Simulation summary

At the ωB97X-D3(BJ) level, the WH(CH₃)₅···AlH₂(CH₃) product complex formed by gas-phase ligand exchange between W(CH₃)₆ and AlH₃ (singlet) shows a d(Al–C) for the bond formed by the reaction of 1.96 Å and an Al–C Mayer BO (bond made in the reaction) of 1.09.

According to HSE06 on r²SCAN geometries, an O atom (bonded to 4 In; 3.14 Å from the defect) at an O vacancy with one H 2.5 Å away (charge -1; as H on metal; the missing O was bonded to 3 In; the metals nearest to the vacant site are In at 1.7 Å, In at 2.0 Å, In at 2.5 Å, In at 3.3 Å and In at 4.0 Å) in In₂O₃ in the amorphous phase (remark: such values missed their lab check; a learned potential made the glass; it may ionize in a larger cell; metals trap two of the electrons, and in HSE06 such forms are almost never as stable as charge +1) has a C_Q (e²qQ/h) of ¹⁷O of 1.64 MHz.

At the DD-PBE0 on HSE06 geometries level, a lithium–vacancy defect pair (Li_{Zn}–V_{Zn}) in zinc oxide (charge -1, spin 1, about C1 symmetry, nucleus: Zn with 4 O at 1.94 to 2.00 Å, 5.33 Å from the atom with the most spin) (remark: the isotropic part lacks core polarization) shows an a_iso(⁶⁷Zn) of -9.08 MHz and a ⁶⁷Zn anisotropic hyperfine constant b (A∥ = a + 2b) of -0.86 MHz.

At the ωB97X-D3(BJ) level, the post-reactive complex in the gas-phase abstraction reaction of Al(CH₃)₃ with NH₂ to give Al(CH₂)(CH₃)₂ and NH₃ (doublet) shows a molar entropy at 298 K and 1 bar referenced to the isolated reactants of -133.8 J/(mol K), an Al–N bond length (additional bond between the reactants) of 2.09 Å, a bond order (Mayer) of the additional Al···N bonding interaction between the reactants of 0.47, a Hirshfeld group charge Q of the atoms originating from the first reactant of -0.15 e and a net spin population on the first reactant fragment of 0.98.

According to DD-PBE0 on HSE06 geometries, a lutetium–titanium defect pair (Lu_{Hf}–Ti_{Hf}) in baddeleyite-type hafnium oxide (charge 0, spin 1/2, about C1 symmetry) has a total spin population on the Hf atoms of -0.02 electrons, a total spin population on the Lu atoms of 0.00 electrons, a total spin population on the O atoms of 1.06 electrons and a total spin population on the Ti atoms of -0.03 electrons.

According to RPBE, Th diffusion along the coincidence interface of Ir(111) with N-terminated wurtzite AlN(000-1) (matched at 4:3 surface cells, rotated by 30°, AlN strained by 1% and 1%) (remark: the same calculation in r2SCAN missed its lab check; an idealized interface; may depend on the cell's width) has a diffusion barrier of the Th interstitial or interstitialcy along [-101] of 1.91 eV and a diffusion barrier of the Th interstitial or interstitialcy along [1-21] of 1.91 eV.

At the HSE06-D3(BJ)//r²SCAN+rVV10 level, the reaction Zr(NEtMe)4 → Zr(NEtMe)3* + NEtMe* (dissociative adsorption) on bare Si(100), with buckled dimers (p(2×2)) (1.18 nm² cell) (remark: crowded by its periodic images; its k-points omit Γ, so the gap may be too wide; the saddle covers only a later part of the step) shows a theoretical thin-slab E_g at the TS including surface states of 0.94 eV.

According to r²SCAN+rVV10, lead substituting for molybdenum (Pb_{Mo}) in 2H-molybdenum ditelluride in P6₃/mmc, No. 194 (remark: this charge state isn't settled) has a Pb–Te nearest-neighbour bond length for charge +2 of 2.91 Å and an off-center displacement of Pb (charge state +2) of 0.28 Å.

At the BEEF-vdW on rev-vdW-DF2 geometries level, an ordered monolayer of the amine C12H27N (R-NH2 → RNH2*, R = dodecyl) on bare RuO₂(110) surface (3.4 molecules per nm², 2 per cell) (remark: not checked against measurements; r2SCAN+rVV10's magnetism here may be an artefact) shows a work function Φ of the uncoated substrate of 5.78 eV.

At the r²SCAN on HSE06 geometries level, C on Si's site next to Ti on Si's site in β-Si3N4 in P63/m (charge +1, spin 1/2, about C1 symmetry, nucleus: Ti with 4 N at 1.85 to 1.97 Å, part of the defect, 3.33 Å from the atom with the most spin) shows a spin density integrated over the atom's Voronoi cell of -0.002 electrons.

According to harmonic transition-state theory on r²SCAN+rVV10//rev-vdW-DF2, the reaction (Cp)* → cyclo[CCHCHCHCH]* + H* on Si-terminated NiSi2(111) precovered with 5.2 CH3 per nm² (1.15 nm² cell) (remark: the same calculation in rev-vdW-DF2 missed its lab check on clean surfaces' barriers) has a log₁₀ of the forward rate constant k_f (s⁻¹) at 200 °C of 1.7, a log₁₀ of the forward rate constant k_f (s⁻¹) at 300 °C of 3.5, a log₁₀ of the forward rate constant k_f (s⁻¹) at 400 °C of 4.8 and a log10 k_b (s⁻¹ per site, unit coverages) at 300 °C of 2.0.

At the HSE06 on r²SCAN geometries level, an O atom (bonded to 1 In and 3 Zn; 3.48 Å from the defect) at an O vacancy (charge 0; the missing O was bonded to 1 In and 2 Zn; nearest metals Zn at 1.7 Å, In at 1.8 Å, Zn at 2.4 Å, In at 3.5 Å and In at 3.5 Å) in In-Zn-O in the amorphous phase (In:Zn at. ratio 2:1) (remark: such values missed their lab check; a learned potential made the glass; includes a lasting rearrangement of the glass) shows a C_Q (e²qQ/h) of ¹⁷O of -3.79 MHz.